First-principles data

At the LC-ωPBE-D3(BJ)/SMD//B3LYP-D4 level, the aqueous cleavage of the Hf-N bond of HfF3-NH2 (a cluster model of the oxidised surface of a nitride of Hf) by HCl (3 further explicit waters, etchant at 1 mol/L, its parts already together, a path on which the metal first binds the new group) (remark: this method missed its lab check; the change with temperature is unreliable; the metal has fewer neighbors than in many solids, so may react far more easily than its film; the metal may hold too few waters; ωB97M-V's barriers on metals are below measured ones) shows a log10 of the Eyring rate per bond in s⁻¹ (80 °C, 1 mol/L of preassociated etchant) of 5.7. At the PBE0-D3(BJ)/SMD//B3LYP-D4 level, the wet-etch step in which HF and H₃O⁺ in water jointly break the Si-Ge bond of the SiGe cluster model SiH(OH)₂-GeH₃ (associative reaction path, 1 M etchant as a preformed complex, 3 added explicit waters) (remark: this method missed its lab check; the change with temperature is unreliable; ωB97M-V's barriers for Ge and SiGe are far above those from measured etch rates) shows a log10 of the Eyring rate per bond in s⁻¹ (80 °C, 1 mol/L of preassociated etchant) of -0.4.